Computed values

DFT-r2SCAN run on a-GaZnO (Ga:Zn = 2:1), O atom (bonded to 2 Ga and 1 Zn; 2.61 Å from the defect) at an O vacancy holding two H (charge +2; as one H on metal and a hydroxyl; the missing O was bonded to 2 Ga and 2 Zn; nearest metals Ga at 1.7 Å, Ga at 2.3 Å, Zn at 2.4 Å, Zn at 2.5 Å and Ga at 3.5 Å) (remark: such values missed their lab check; a learned potential made the glass) finished: quadrupole coupling C_Q of ¹⁷O = 5.90 MHz, field-gradient asymmetry η = 0.26